Computed values

r2SCAN gives the vacancy–H complex (V_{O}–Hᵢ) in Si₂N₂O in Cmc2₁, #36 (most stable geometry for each charge state) (remark: one charge would lose its carrier to a band; not checked against measurements) a (−/2−) CTL above the VBM of 5.68 eV, a pressure coefficient of the energy separation from the VBM up to the (-1/-2) level of 38 meV/GPa and a pressure coefficient of E_C − ε(-1/-2) of 28 meV/GPa.